{"formula": "hydroxylated (101) face of α-cristobalite SiO₂ with 4.9 OH nm⁻² present as single silanols", "case": "band of the twist of SiH2 bonded to two O (one mode per cell) at the reacting site after the step O-SiH2I* + H2O → O-SiH2(OH)* + HI (earlier: SiH2I2 binds at O-H and loses I as HI), in-plane cell area of 1.6 nm²", "xc": "PBEsol", "remark": "not checked against measurements; the product may have lower forms", "infrared intensity per cell for polarization perpendicular to the surface [km/mol]": 3.9}